DFT results

V_O near the orthorhombic HfO2(100)/amorphous SiO2 interface, site 5.8 Å deep in the orthorhombic HfO2 layer from interface 1, bound to 3 Hf atoms
functional: DFT-HSE06
remark: one site in one model; this method missed its lab check
position of the +2/+1 level above the valence-band top of orthorhombic HfO2: 3.67 eV
thermodynamic (+2/+1) charge-state transition level below the CB minimum of orthorhombic-phase HfO2: 2.36 eV
Et − Ev (+2/+1), a-SiO2: 4.25 eV
trap depth below the conduction band of amorphous SiO2, +2/+1 transition: 3.22 eV
position of the +1/0 level above the valence-band top of orthorhombic HfO2: 4.10 eV
thermodynamic (+1/0) charge-state transition level below the CB minimum of orthorhombic-phase HfO2: 1.93 eV